r2SCAN with semicore states predicts that an In atom (bonded to 5 O at 2.07 to 2.33 Å) in amorphous In-Ga-Zn-O (In:Ga:Zn = 2:3:1) (defect-free, melt-quenched sample 7) (remark: such values missed their lab check, which had only other elements; a learned potential made the glass; the sign means little, as η is near 1) has a ¹¹⁵In C_Q of 233 MHz.
LAK on r2SCAN geometries gives an In atom (with a share of the trapped electrons; neighbours O at 2.16, 2.16, 2.20 and 2.29 Å; nearest metal Ga at 2.91 Å; 1.46 Å from the defect) at an O vacancy (charge 0; the missing O was bonded to 2 In and 1 Ga; nearest metals In at 1.5 Å, In at 1.8 Å, Ga at 2.2 Å, In at 3.6 Å and Ga at 3.7 Å) in amorphous In-Ga-Zn oxide (In:Ga:Zn = 3:2:1) (remark: such values missed their lab check, which had only other elements; a learned potential made the glass; the structure isn't a minimum in HSE06) a ¹¹⁵In C_Q of 165 MHz and an EFG tensor asymmetry of 0.44.
r2SCAN with semicore states predicts that an In atom (bonded to 5 O at 2.08 to 2.20 Å) in amorphous In-Zn oxide (In:Zn = 5:1) (defect-free, quenched sample 6) (remark: such values missed their lab check, which had only other elements; a learned potential made the glass) has a ¹¹⁵In C_Q of 245 MHz.
r²SCAN predicts that an In atom (bonded to 6 O; to 5 O without the defect; 2.61 Å from the defect) at an O vacancy holding two H (charge +2; as one H on metal and a hydroxyl; the missing O was bonded to 2 In and 2 Ga; nearest metals Ga at 1.8 Å, Ga at 1.9 Å, In at 2.7 Å, In at 3.2 Å and Ga at 3.5 Å) in In-Ga-O in the amorphous phase (In:Ga at. ratio 2:1) (remark: such values missed their lab check, which had only other elements; a learned potential made the glass; includes a lasting rearrangement of the glass) has a ¹¹⁵In C_Q of 186 MHz and an EFG tensor asymmetry of 0.32.